Relaxed structures from a DFT study of Na on Cd's site at the Cd core of the Frank partial of interstitial type in CdTe (F-43m)

They can include metastable forms and reference structures, such as a clean host or a free molecule. Learned potentials proposed many of the starting structures, and made any amorphous part.

The defect in the dipole's cell (Cd311NaTe312, charge -1), relaxed in r2SCAN:
624
Lattice="24.1519 -24.6526 0.0031 23.9229 24.6526 -0.1369 0 0 18.5481" pbc="T T T"
Cd 33.406 -11.316 -0.051
Te 33.364 -8.47 -0.063
Te 28.098 -4.256 -0.066
Te 22.614 -0.446 -0.054
Cd 25.343 0.461 -0.057
Te 25.315 3.315 -0.072
Te 33.575 3.3 -0.1
Cd 28.052 4.219 -0.08
Te 19.864 7.15 -0.074
Te 28.05 7.082 -0.095
Cd 22.592 8.018 -0.085
Cd 30.736 8.086 -0.11
Te 30.768 10.966 -0.118
Te 14.634 11.669 -0.072
Cd 30.625 -14.751 -0.034
Te 14.688 -12.542 0.006
Te 30.637 -11.936 -0.043
Cd 17.249 -11.272 -0.017
Te 9.511 -9.511 0
Te 17.358 -8.422 -0.015
Cd 12.055 -8.188 0.021
Te 25.336 -8.009 -0.049
Cd 19.931 -7.167 -0.035
Cd 6.771 -5.115 0.016
Cd 38.911 -4.761 -0.042
Te 19.96 -4.304 -0.034
Cd 22.636 -3.304 -0.05
Te 6.731 -2.293 -0.003
Te 39.037 -1.975 -0.024
Cd 17.049 0.316 -0.041
Te 17.017 3.336 0.007
Cd 19.747 4.264 -0.049
Te 11.861 8.574 0.012
Cd 14.7 8.801 -0.046
Te 12.226 -5.357 0.051
Cd 11.829 5.819 0.292
Cd 37.043 -0.339 1.248
Te 8.098 1.551 2.008
Cd 13.669 -1.05 2.086
Te 40.782 1.459 2.143
Cd 38.02 2.039 2.059
Cd 45.541 2.401 2.112
Cd 40.06 5.798 2.148
Te 37.422 -9.021 2.234
Te 40.261 -5.79 2.23
Cd 43.015 -5.151 2.196
Te 16.005 -4.692 2.23
Te 32.056 -4.572 2.249
Cd 34.848 -3.981 2.225
Te 43.224 -2.354 2.176
Cd 40.623 -1.341 2.222
Cd 8.071 -1.248 2.227
Te 34.478 -1.079 2.154
Cd 5.394 2.39 2.18
Te 29.464 3.293 2.236
Te 12.864 4.124 2.228
Cd 23.911 4.227 2.249
Cd 32.186 4.244 2.218
Cd 15.652 4.607 2.25
Te 37.434 4.714 2.166
Te 23.962 7.082 2.233
Te 32.115 7.16 2.207
Cd 26.674 8.011 2.22
Cd 18.593 8.236 2.245
Cd 34.573 8.654 2.182
Te 26.73 10.865 2.209
Te 18.638 11.094 2.232
Te 34.694 11.51 2.187
Cd 21.372 11.873 2.223
Cd 29.402 11.879 2.199
Cd 13.341 12.771 2.245
Te 21.408 14.709 2.206
Te 29.457 14.736 2.191
Cd 24.102 15.602 2.198
Cd 32.048 15.939 2.187
Cd 16.081 16.05 2.228
Te 24.112 18.434 2.18
Cd 26.764 19.411 2.182
Cd 24.149 23.226 2.157
Te 24.255 -23.256 2.26
Te 21.388 -19.44 2.283
Cd 24.012 -18.432 2.287
Te 16.036 -16.039 2.31
Te 31.929 -15.747 2.273
Te 23.962 -15.605 2.286
Cd 18.629 -14.892 2.302
Cd 26.617 -14.647 2.28
Te 34.688 -12.337 2.293
Te 18.662 -12.059 2.301
Cd 13.294 -11.778 2.334
Te 26.618 -11.82 2.279
Cd 29.318 -10.96 2.276
Cd 21.271 -10.921 2.286
Te 21.309 -8.074 2.282
Te 29.321 -8.131 2.267
Cd 15.943 -7.553 2.273
Cd 32.071 -7.423 2.261
Cd 23.98 -7.075 2.272
Te 8.228 -5.88 2.308
Te 24.024 -4.226 2.263
Cd 18.557 -3.398 2.286
Cd 26.735 -3.309 2.255
Te 2.866 -2.406 2.317
Te 18.501 -0.508 2.282
Te 26.76 -0.456 2.251
Cd 29.509 0.422 2.256
Cd 21.206 0.477 2.259
Te 21.166 3.341 2.266
Te 5.058 5.203 2.268
Cd 7.702 6.099 2.274
Te 15.839 7.527 2.26
Te 13.431 -8.933 2.359
Cd 10.804 -4.62 2.365
Cd 10.541 9.495 2.362
Te 10.882 -1.78 2.468
Cd 37.348 0.392 4.225
Cd 11.783 5.489 4.435
Cd 38.941 -4.748 4.523
Te 39.084 -1.962 4.49
Cd 44.468 -1.413 4.504
Te 4.032 1.436 4.484
Te 44.472 1.393 4.498
Cd 8.987 2.359 4.538
Te 33.614 3.289 4.536
Cd 28.058 4.223 4.549
Cd 35.944 5.013 4.549
Te 41.428 5.129 4.508
Te 28.051 7.084 4.536
Te 35.967 7.906 4.508
Cd 30.736 8.088 4.522
Cd 38.494 9.245 4.499
Te 22.678 10.871 4.54
Te 30.768 10.968 4.518
Cd 25.376 11.797 4.528
Cd 33.305 12.303 4.509
Te 25.427 14.642 4.516
Te 17.371 15.006 4.542
Cd 28.093 15.633 4.509
Cd 20.118 15.705 4.53
Te 20.146 18.521 4.52
Te 28.112 18.475 4.493
Cd 22.828 19.408 4.51
Te 22.938 22.233 4.496
Cd 25.528 -22.247 4.55
Te 25.302 -19.421 4.603
Cd 20.118 -18.503 4.628
Cd 27.938 -18.45 4.591
Te 20.028 -15.692 4.626
Te 27.926 -15.63 4.593
Cd 30.61 -14.768 4.576
Cd 22.654 -14.646 4.612
Te 14.703 -12.555 4.64
Te 30.629 -11.953 4.592
Te 22.636 -11.815 4.61
Cd 33.392 -11.307 4.614
Cd 17.247 -11.245 4.611
Cd 25.304 -10.845 4.602
Te 33.36 -8.475 4.587
Te 17.34 -8.393 4.594
Te 25.329 -8.007 4.596
Cd 36.15 -7.924 4.568
Cd 19.928 -7.178 4.602
Cd 28.035 -7.104 4.589
Cd 6.803 -5.087 4.605
Te 36.105 -5.063 4.569
Te 19.97 -4.315 4.586
Te 28.085 -4.258 4.581
Cd 14.691 -3.952 4.624
Cd 30.834 -3.421 4.571
Cd 22.644 -3.304 4.581
Te 6.849 -2.254 4.571
Cd 4.163 -1.384 4.614
Te 30.893 -0.54 4.574
Te 22.624 -0.447 4.567
Cd 33.702 0.323 4.59
Cd 17.104 0.416 4.608
Cd 25.351 0.458 4.563
Cd 41.858 2.359 4.553
Te 25.322 3.314 4.563
Te 16.971 3.375 4.568
Cd 19.729 4.265 4.574
Te 8.979 5.165 4.598
Te 19.862 7.15 4.566
Cd 22.593 8.017 4.553
Te 11.84 8.332 4.616
Cd 14.646 8.764 4.563
Te 14.593 11.628 4.57
Cd 17.376 12.176 4.552
Te 9.507 -9.503 4.651
Cd 12.032 -8.14 4.677
Te 14.594 -1.09 4.671
Te 12.141 -5.302 4.752
Te 11.731 1.758 4.935
Cd 11.572 -1.103 5.091
Cd 37.692 1.874 6.499
Te 40.244 -5.792 6.828
Cd 42.995 -5.143 6.837
Te 43.18 -2.343 6.813
Cd 40.583 -1.316 6.774
Te 7.695 1.393 6.804
Te 40.562 1.475 6.836
Cd 45.643 2.396 6.836
Te 32.111 7.156 6.839
Cd 34.565 8.655 6.828
Te 26.729 10.865 6.846
Te 34.691 11.508 6.831
Cd 29.4 11.879 6.835
Te 29.45 14.735 6.831
Cd 24.105 15.6 6.837
Cd 32.032 15.951 6.829
Te 24.132 18.433 6.828
Cd 26.788 19.413 6.814
Cd 24.183 23.24 6.812
Te 24.359 -23.24 6.924
Te 29.211 -19.404 6.924
Cd 24.026 -18.432 6.929
Te 31.911 -15.708 6.91
Te 23.974 -15.606 6.931
Cd 18.611 -14.886 6.939
Cd 26.632 -14.654 6.92
Te 34.692 -12.384 6.915
Te 18.647 -12.051 6.936
Te 26.622 -11.825 6.919
Cd 29.321 -10.966 6.912
Cd 21.261 -10.922 6.931
Te 37.417 -9.029 6.899
Te 21.301 -8.074 6.925
Te 29.326 -8.135 6.907
Cd 15.971 -7.617 6.943
Cd 32.073 -7.409 6.905
Cd 23.972 -7.074 6.916
Te 16.092 -4.763 6.925
Te 32.063 -4.561 6.894
Te 24.011 -4.225 6.908
Cd 34.855 -3.965 6.921
Cd 18.603 -3.383 6.905
Cd 26.724 -3.312 6.902
Te 2.902 -2.4 6.927
Te 18.544 -0.502 6.902
Te 26.737 -0.459 6.889
Cd 29.48 0.422 6.868
Cd 21.234 0.483 6.885
Cd 5.086 2.437 6.886
Te 21.157 3.347 6.892
Te 29.458 3.293 6.863
Cd 23.903 4.229 6.875
Cd 32.182 4.239 6.852
Te 37.431 4.636 6.903
Cd 40.023 5.786 6.853
Cd 7.716 6.154 6.905
Te 23.965 7.083 6.868
Te 15.814 7.513 6.897
Cd 26.677 8.012 6.853
Cd 18.588 8.233 6.885
Cd 10.542 9.428 6.909
Te 18.631 11.089 6.875
Cd 21.368 11.868 6.858
Cd 13.336 12.766 6.896
Te 21.411 14.706 6.851
Cd 16.075 16.048 6.854
Te 21.409 -19.448 6.957
Te 16.022 -16.048 6.966
Cd 13.298 -11.797 6.957
Te 13.442 -8.956 6.973
Te 8.168 -5.869 6.956
Cd 8.089 -1.423 6.957
Te 34.582 -1.069 6.994
Cd 15.916 4.561 6.957
Cd 10.696 -4.54 7.084
Te 12.988 4.741 7.09
Te 10.762 -1.77 7.602
Te 12.039 2.154 7.639
Cd 36.99 -0.24 8.209
Te 14.537 -0.919 8.81
Cd 9.242 2.523 8.803
Te 39.062 -2.014 9.049
Cd 38.899 -4.798 9.122
Te 44.389 1.392 9.145
Cd 38.485 9.266 9.148
Te 28.084 18.46 9.147
Cd 22.828 19.423 9.141
Te 22.908 22.251 9.127
Cd 27.939 -18.43 9.248
Te 27.937 -15.611 9.247
Cd 30.625 -14.753 9.248
Cd 22.638 -14.66 9.248
Te 30.635 -11.938 9.237
Te 22.634 -11.827 9.246
Cd 33.404 -11.322 9.235
Cd 25.303 -10.85 9.239
Te 33.36 -8.476 9.224
Te 25.333 -8.011 9.233
Cd 36.137 -7.906 9.228
Cd 19.93 -7.168 9.248
Cd 28.038 -7.106 9.23
Te 19.958 -4.305 9.243
Te 28.09 -4.262 9.22
Cd 14.662 -3.767 9.15
Cd 30.839 -3.424 9.225
Cd 22.634 -3.306 9.231
Cd 44.423 -1.416 9.152
Te 30.779 -0.545 9.238
Te 22.608 -0.447 9.215
Cd 17.05 0.316 9.227
Cd 25.335 0.46 9.206
Cd 41.739 2.271 9.23
Te 25.309 3.315 9.194
Te 33.56 3.286 9.173
Cd 28.045 4.22 9.177
Cd 19.746 4.264 9.222
Cd 35.853 5.065 9.235
Te 41.416 5.07 9.184
Te 9.064 5.263 9.211
Te 19.863 7.15 9.202
Te 28.047 7.083 9.171
Te 35.953 7.921 9.168
Cd 22.592 8.017 9.185
Cd 30.732 8.088 9.155
Cd 14.699 8.799 9.23
Te 22.673 10.87 9.179
Te 30.766 10.967 9.153
Te 14.633 11.666 9.21
Cd 25.371 11.792 9.164
Cd 17.411 12.221 9.197
Cd 33.304 12.298 9.154
Te 25.417 14.636 9.16
Te 17.378 15.05 9.185
Cd 28.081 15.621 9.15
Cd 20.127 15.731 9.168
Te 20.142 18.547 9.159
Cd 25.495 -22.222 9.292
Te 25.304 -19.401 9.259
Cd 20.094 -18.519 9.282
Te 20.009 -15.707 9.259
Te 14.685 -12.542 9.292
Cd 17.248 -11.273 9.268
Te 9.51 -9.508 9.279
Te 17.357 -8.423 9.265
Cd 12.055 -8.186 9.298
Te 12.226 -5.355 9.323
Cd 6.773 -5.115 9.291
Te 36.074 -5.038 9.268
Te 6.732 -2.293 9.281
Cd 4.071 -1.396 9.285
Te 3.974 1.425 9.252
Te 17.016 3.335 9.279
Te 11.861 8.57 9.29
Cd 33.521 0.264 9.372
Cd 11.829 5.814 9.563
Cd 37.727 1.879 9.804
Te 8.126 1.551 11.285
Te 43.054 -2.315 11.434
Cd 13.678 -1.045 11.36
Te 40.217 1.408 11.43
Cd 29.352 -10.894 11.55
Te 37.424 -9.017 11.54
Te 29.397 -8.06 11.542
Cd 32.153 -7.275 11.53
Te 40.21 -5.746 11.479
Cd 42.966 -5.123 11.468
Te 16.002 -4.695 11.504
Te 32.214 -4.412 11.528
Te 24.017 -4.237 11.543
Cd 26.73 -3.319 11.54
Cd 40.399 -1.386 11.49
Cd 8.083 -1.248 11.502
Te 35.136 -0.655 11.534
Te 26.706 -0.465 11.536
Cd 29.43 0.437 11.548
Cd 21.196 0.477 11.526
Cd 5.429 2.4 11.457
Cd 45.533 2.396 11.494
Te 21.163 3.34 11.538
Te 29.428 3.303 11.504
Te 12.867 4.126 11.504
Cd 23.908 4.227 11.518
Cd 32.15 4.255 11.473
Te 37.366 4.259 11.478
Cd 15.655 4.607 11.523
Te 5.074 5.21 11.544
Cd 39.848 5.662 11.454
Cd 7.716 6.108 11.548
Te 23.96 7.081 11.504
Te 32.097 7.169 11.481
Te 15.843 7.527 11.535
Cd 26.671 8.01 11.488
Cd 18.597 8.242 11.522
Cd 34.558 8.654 11.5
Te 26.728 10.863 11.481
Te 18.641 11.101 11.515
Te 34.687 11.507 11.481
Cd 21.374 11.879 11.5
Cd 29.399 11.877 11.47
Cd 13.346 12.777 11.529
Te 21.407 14.716 11.49
Te 29.458 14.734 11.464
Cd 24.101 15.607 11.479
Cd 32.044 15.945 11.461
Cd 16.077 16.093 11.501
Te 24.107 18.44 11.472
Cd 26.762 19.411 11.464
Cd 24.127 23.226 11.471
Te 24.244 -23.254 11.584
Te 21.409 -19.441 11.602
Cd 24.027 -18.413 11.581
Te 15.987 -16.147 11.587
Te 31.937 -15.738 11.554
Te 23.973 -15.587 11.571
Cd 18.57 -14.949 11.577
Cd 26.629 -14.617 11.558
Te 34.692 -12.328 11.578
Te 18.646 -12.104 11.578
Cd 13.288 -11.78 11.616
Te 26.651 -11.787 11.557
Cd 21.251 -10.945 11.564
Te 13.427 -8.936 11.637
Te 21.304 -8.093 11.561
Cd 15.939 -7.556 11.551
Cd 23.973 -7.087 11.555
Te 8.232 -5.876 11.582
Cd 10.808 -4.617 11.64
Cd 34.993 -3.557 11.561
Cd 18.552 -3.399 11.562
Te 2.846 -2.405 11.611
Te 18.494 -0.51 11.553
Cd 10.548 9.504 11.64
Te 10.892 -1.778 11.746
Na 37.62 0.92 13.645
Cd 11.793 5.495 13.712
Cd 25.581 -22.227 13.823
Cd 36.136 -7.853 13.842
Te 36.075 -4.982 13.839
Cd 38.91 -4.709 13.802
Cd 30.86 -3.407 13.845
Te 6.857 -2.254 13.845
Te 38.886 -1.931 13.773
Cd 44.318 -1.416 13.778
Te 22.594 -0.454 13.843
Te 30.856 -0.531 13.836
Cd 33.634 0.229 13.825
Cd 25.307 0.463 13.842
Te 4.068 1.439 13.756
Te 44.212 1.398 13.758
Cd 41.532 2.283 13.779
Cd 9.012 2.364 13.815
Te 25.308 3.316 13.839
Te 33.503 3.273 13.799
Te 16.973 3.377 13.843
Cd 28.042 4.231 13.826
Cd 19.732 4.265 13.85
Cd 35.836 4.936 13.814
Te 41.341 5.079 13.78
Te 19.865 7.15 13.84
Te 28.037 7.09 13.812
Te 35.991 7.805 13.773
Cd 22.597 8.016 13.827
Cd 30.721 8.09 13.799
Cd 14.656 8.767 13.837
Cd 38.494 9.228 13.772
Te 22.682 10.87 13.814
Te 30.759 10.971 13.793
Te 14.603 11.63 13.846
Cd 25.379 11.794 13.802
Cd 17.379 12.207 13.827
Cd 33.287 12.318 13.788
Te 25.431 14.64 13.79
Te 17.359 15.04 13.821
Cd 28.096 15.631 13.783
Cd 20.107 15.73 13.803
Te 20.111 18.55 13.79
Te 28.119 18.473 13.767
Cd 22.796 19.429 13.783
Te 22.815 22.26 13.768
Te 25.337 -19.405 13.879
Cd 20.037 -18.536 13.9
Cd 27.968 -18.425 13.867
Te 19.991 -15.72 13.898
Te 27.941 -15.605 13.868
Cd 22.62 -14.661 13.886
Cd 30.623 -14.736 13.851
Te 14.7 -12.577 13.913
Te 30.641 -11.918 13.866
Te 22.633 -11.826 13.884
Cd 17.245 -11.261 13.886
Cd 33.399 -11.26 13.888
Cd 25.303 -10.847 13.876
Te 9.501 -9.493 13.927
Te 17.336 -8.409 13.868
Te 33.362 -8.421 13.861
Te 25.349 -8.006 13.87
Cd 19.922 -7.188 13.877
Cd 28.056 -7.097 13.864
Cd 6.808 -5.086 13.88
Te 19.961 -4.324 13.861
Te 28.112 -4.251 13.855
Cd 14.692 -3.953 13.898
Cd 22.634 -3.312 13.856
Cd 4.174 -1.382 13.887
Te 14.602 -1.092 13.945
Cd 17.108 0.42 13.884
Te 8.99 5.17 13.873
Te 11.85 8.338 13.891
Cd 12.028 -8.138 13.953
Te 12.142 -5.301 14.027
Te 11.753 1.763 14.22
Cd 11.584 -1.098 14.369
Cd 45.615 2.388 15.981
Cd 24.16 23.241 16.041
Te 24.332 -23.237 16.142
Te 37.418 -9.016 16.145
Te 40.196 -5.736 16.139
Cd 42.954 -5.127 16.112
Cd 35.009 -3.54 16.119
Te 43.037 -2.318 16.112
Cd 40.392 -1.368 16.059
Te 35.157 -0.625 16.109
Cd 29.433 0.433 16.129
Te 7.716 1.392 16.076
Te 40.142 1.409 16.07
Te 29.437 3.301 16.142
Cd 32.163 4.249 16.138
Te 37.356 4.193 16.081
Cd 39.796 5.652 16.085
Te 23.964 7.082 16.147
Te 32.101 7.164 16.112
Cd 26.675 8.011 16.137
Cd 34.568 8.639 16.062
Te 26.727 10.863 16.124
Te 18.635 11.095 16.142
Te 34.691 11.493 16.086
Cd 21.372 11.873 16.128
Cd 29.398 11.876 16.114
Te 21.41 14.711 16.112
Te 29.45 14.733 16.106
Cd 24.104 15.605 16.104
Cd 32.028 15.956 16.107
Cd 16.069 16.102 16.135
Te 24.126 18.439 16.083
Cd 26.784 19.414 16.08
Te 21.419 -19.451 16.186
Te 29.228 -19.395 16.198
Cd 24.031 -18.416 16.186
Te 15.977 -16.151 16.232
Te 31.92 -15.697 16.179
Te 23.983 -15.59 16.194
Cd 18.556 -14.942 16.212
Cd 26.642 -14.624 16.191
Te 34.697 -12.37 16.177
Te 18.634 -12.094 16.206
Cd 13.293 -11.803 16.223
Te 26.654 -11.793 16.19
Cd 21.244 -10.944 16.201
Cd 29.354 -10.899 16.187
Te 13.44 -8.962 16.244
Te 21.298 -8.091 16.195
Te 29.404 -8.062 16.18
Cd 15.968 -7.621 16.214
Cd 32.156 -7.259 16.183
Cd 23.968 -7.083 16.182
Te 8.17 -5.865 16.232
Te 16.09 -4.766 16.201
Te 32.226 -4.396 16.163
Te 24.01 -4.233 16.177
Cd 18.599 -3.385 16.179
Cd 26.724 -3.316 16.167
Te 2.881 -2.398 16.18
Cd 8.1 -1.425 16.23
Te 18.54 -0.503 16.181
Te 26.706 -0.463 16.153
Cd 21.228 0.484 16.17
Cd 5.114 2.449 16.157
Te 21.156 3.347 16.169
Cd 23.903 4.229 16.158
Cd 15.919 4.563 16.233
Cd 7.733 6.164 16.179
Te 15.82 7.515 16.171
Cd 18.593 8.239 16.157
Cd 10.55 9.443 16.178
Cd 13.341 12.779 16.161
Cd 10.699 -4.538 16.36
Te 12.993 4.748 16.368
Te 10.772 -1.77 16.878
Te 12.05 2.161 16.925
Cd 37.506 1.581 17.662
Te 14.537 -0.919 18.087
Cd 9.246 2.524 18.085
Cd 41.737 2.28 18.196
Cd 33.558 0.304 18.277
Te 44.392 1.399 18.302
Cd 35.903 5.045 18.329
Te 41.401 5.073 18.34
Te 36.08 -5.022 18.415
Cd 14.662 -3.767 18.426
Cd 44.431 -1.407 18.373
Te 30.808 -0.535 18.431
Te 35.963 7.911 18.392
Cd 38.487 9.265 18.406
Cd 25.371 11.792 18.44
Cd 33.307 12.294 18.41
Te 25.417 14.636 18.426
Te 17.378 15.051 18.444
Cd 28.081 15.621 18.423
Cd 20.13 15.727 18.433
Te 20.145 18.542 18.406
Te 28.082 18.46 18.412
Cd 22.828 19.424 18.401
Te 22.913 22.251 18.368
Cd 25.485 -22.225 18.508
Te 25.302 -19.402 18.512
Cd 20.082 -18.524 18.495
Cd 27.936 -18.429 18.515
Te 20.008 -15.71 18.518
Te 27.937 -15.611 18.513
Cd 22.637 -14.661 18.511
Te 22.635 -11.827 18.514
Cd 25.303 -10.848 18.503
Cd 36.14 -7.891 18.459
Cd 28.041 -7.102 18.487
Cd 30.847 -3.414 18.465
Cd 4.07 -1.396 18.531
Te 3.967 1.425 18.498
Te 9.065 5.264 18.49
Te 22.673 10.871 18.45
Cd 17.411 12.222 18.462
